First-principles data

Within r²SCAN, oxygen vacancy with incorporated chlorine near the interface between amorphous HfO2 and the amorphous In2O3 beneath it (distance from interface 1 into the amorphous HfO2: 5.4 Å) (remark: one site in one model; a nearby site is lower; a lower state of another sort isn't counted; a lower structure may be missing; not checked against measurements) is found to have a ΔE of the passivation reaction with Cl2 molecules as reference, EF = midgap of a-In2O3 (ΔE < 0 exothermic) of -1.25 eV and an E_reaction (passivation by HCl, −1/2 H2) at EF = E_midgap of a-In2O3, negative for exothermic of -0.28 eV. an O vacancy with added Cl near the interface of amorphous Al2O3 on bixbyite In2O3(001) (4.7 Å into the bixbyite In2O3 from interface 1) was studied in HISS (remark: one site in one model; not checked against measurements), where its energy change on passivation, with atoms drawn from or returned to molecular Cl2 and the Fermi energy at the bandgap center of bixbyite-phase In2O3 (negative if energy is released) equals -0.22 eV and its passivation reaction energy (negative if exothermic) from HCl, releasing 1/2 H2 (Fermi level at mid-gap of bixbyite In2O3) equals 0.80 eV. Within HISS, oxygen vacancy with incorporated chlorine near the interface between amorphous Al2O3 and the amorphous InGaZnO4 beneath it (distance from interface 1 into the amorphous Al2O3: 2.0 Å) (remark: one site in one model; a lower structure may be missing; not checked against measurements) is found to have a ΔE of the passivation reaction with Cl2 molecules as reference, EF = midgap of a-InGaZnO4 (ΔE < 0 exothermic) of -0.60 eV and an E_reaction (passivation by HCl, −1/2 H2) at EF = E_midgap of a-InGaZnO4, negative for exothermic of 0.42 eV. Within HSE, an extra Cl atom at the dangling bond of a C atom bound to three Si atoms near the interface of SiO2 on the (0001) and (000-1) faces of 4H-SiC (4H-SiC(000-1) C-face/SiO2, interface no. 2, 1.0 Å on the semiconductor side) (remark: one site in one model; the site was built around H, so may be tight; a lower structure may be missing; not checked against measurements) is found to have an energy of the passivation reaction with atoms taken from or returned to Cl2 molecules, for a Fermi level in the middle of the 4H-SiC band gap (negative when exothermic) of -0.40 eV and a passivation reaction energy (negative if exothermic) from HCl, releasing 1/2 H2 (Fermi level at mid-gap of 4H-SiC) of 0.58 eV.